Computed values

NiAg2Zn5 (I4/mmm), V_Zn^0 defect (12-fold site), 32-atom supercell, referenced to the pure elements / vdW-DF2 (remark: doubtful: it includes the strain energy of another functional's geometry) / E_form -1.3 eV
WMnPd14 (P4/mmm), Mn_Pd^0 defect (site 1 of 5), 32-atom supercell, referenced to the pure elements / r²SCAN / E_form -1.4 eV
ordered GaSe0.5S0.5 (R-3m), V_S^0 defect, 32-atom supercell, referenced to the pure elements / HSE06+D3(BJ) (remark: doubtful: it includes the strain energy of another functional's geometry) / E_form 3.9 eV
YNi4Sb2 (P4_2/mnm), V_Sb^0 defect, 28-atom supercell, referenced to the pure elements / r²SCAN / E_form 2.2 eV
SrBi2ZrO6 (R3), neutral Sr vacancy, 40-atom cell, from the pure elements / GGA-PBEsol / E_form 6.3 eV
Sn4Sb3Te (Cmmm), neutral Sb interstitial, 32-atom cell, from the pure elements / r²SCAN / E_form 1.8 eV
MgCdZn6O8 (P3m1), Mg_Zn^0 defect (site 1 of 2), 32-atom supercell, referenced to the pure elements / r2SCAN+rVV10 (remark: doubtful: it includes the strain energy of another functional's geometry) / E_form -2.5 eV
Sr3LaPt8 (Cm), C_i^0 defect, 36-atom supercell, referenced to the pure elements / HSE (remark: doubtful: it includes the strain energy of another functional's geometry) / E_form 1.9 eV
CoPtSe4, neutral Co vacancy in a sheet, 36-atom cell, from the pure elements / r²SCAN / E_form 2.2 eV
ordered Hf0.25Ti0.75N (I4/mmm), V_Ti^0 defect (site 2 of 2), 32-atom supercell, referenced to the pure elements / MS-B86bl (remark: doubtful: it includes the strain energy of another functional's geometry) / E_form 2.7 eV
Hf4CN3 (P4/mmm), V_C^0 defect, 32-atom supercell, referenced to the pure elements / SevenNet-l3i5 (machine-learned potential) / E_form 1.7 eV
FrPbCO3F (P-6m2), neutral F interstitial, 28-atom cell, from the pure elements / PET-MAD-S 1.6 (machine-learned potential) / E_form -3.1 eV